Calculated properties

r²SCAN predicts that N at the Σ7 [-111] symmetric tilt boundary with a (321) boundary plane in bcc W (most stable interstitial site, one solute atom per 0.94 nm²) (remark: this method missed its lab check) has a solute segregation energy, referenced to an interstitial site in bulk W (negative values favour segregation) of -2.30 eV.